DFT results

GaIn2N6Sc3 (No. 164) by PET-OMAD-S (machine-learned potential) → bulk modulus K 194 GPa
AlHg2LiSe4 (No. 82) by PET-MAD-S 1.6+D3(BJ) (machine-learned potential) → bulk modulus K 44 GPa
FeSc5Se6 (No. 162) by r²SCAN (remark: not the ground state) → bulk modulus K 71 GPa
Br4Cl2Rb2Ti (No. 12) by PET-MAD-S 1.6+D3(BJ) (machine-learned potential) → bulk modulus K 18 GPa
RbSrIrH6 (F-43m) by GGA-PBEsol → bulk modulus K 35 GPa
GeSiTa2V2 (No. 99) by SevenNet-0 (machine-learned potential) (remark: doubtful: the cell is unstable against strain in DFT) → bulk modulus K 178 GPa
Mg4Nb2Pd3Au3 (I4/mmm) by PET-OMat-S (machine-learned potential) → bulk modulus K 109 GPa
HfInTi2 (No. 123) by PET-MAD-S 1.6 (machine-learned potential) → bulk modulus K 98 GPa